DFT results

1. zinc-blende GaAs (F-43m), B on Ga's site next to Ga on As's site, charge -1, spin 1/2, about Cs symmetry, nucleus: As with 4 Ga at 2.45 to 2.51 Å, 3.95 Å from the atom with the most spin, mean of 2 alike: HSE (remark: the isotropic part lacks core polarization; in a test radical the isotropic part was over 25% off the all-electron value) ⁷⁵As principal hyperfine coupling constant of smallest magnitude 74.6 MHz, ⁷⁵As hyperfine principal component A2 (ordered by magnitude) 77.7 MHz, arsenic-75 hyperfine tensor eigenvalue with the largest absolute value 158 MHz